Simulation summary

In1 N1 Sc2 Ti1 (P4/mmm) / optPBE-vdW / V/N 16.9 Å³ per atom
Br3 I1 (P-1) / r2SCAN+D3(BJ)-ATM / V/N 35.4 Å³ per atom
alpha-N (Pa-3), 2 GPa / vdW-DF3-opt1 / V/N 15.9 Å³ per atom
PtAu2 (P-3m1) / r2SCAN+rVV10+SOC / V/N 16.3 Å³ per atom